DFT results

compound, space group, system, functional, result
ordered AlAs0.5Sb0.5, P-4m2, ε_biax = -2% in the (001) plane, PBEsol on HSE06 bands+SOC, "300 K electron mobility averaged over x, y and z 960.4 cm² V⁻¹ s⁻¹; average in-plane electron mobility at 300 K (strain plane) 963.7 cm² V⁻¹ s⁻¹; 300 K electron mobility, perpendicular to the plane of strain 953.8 cm² V⁻¹ s⁻¹"
CsCl-type YCu, -, -, DFT (PBEsol), electronic mean free path ℓ at 300 K 6.718 nm
TiCuAl4 intermetallic, I4/mmm, -, rSCAN, electronic DOS in a window of about ±0.2 eV centered on the Fermi energy 0.816 states/eV per atom
titanium molybdenum silicide TiMoSi, P3m1, -, r2SCAN meta-GGA, c-axis resistivity–mean free path product 25.33 10⁻¹⁶ Ω m²